Task: estimate the derived from the RPA on the spins' coupling (on r2SCAN+U's orbitals) result for Fe₂OF₄ [P2₁/c, #14].
Answer: RPA stabilization energy of the lowest antiferro- or ferrimagnetic order over FM 140 meV per magnetic atom

Task: estimate the derived from the RPA on the spins' coupling (on r2SCAN+U's orbitals) result for MnNH·NH₃ [P2₁/c, #14].
Answer: RPA stabilization energy of the lowest antiferro- or ferrimagnetic order over FM 737 meV per magnetic atom

Q: What does derived from the RPA on the spins' coupling (on r2SCAN+U's orbitals) give for CaCuO2 [C2/m] (remark: too small to rank the orders)?
A: The RPA stabilization energy of the lowest antiferro- or ferrimagnetic order over FM is 1 meV per magnetic atom.

Task: estimate the derived from the RPA on the spins' coupling (on r2SCAN+U's orbitals) result for Al₂VO₄ [P4₁22, #91].
Answer: RPA stabilization energy of the lowest antiferro- or ferrimagnetic order over FM 241 meV per magnetic atom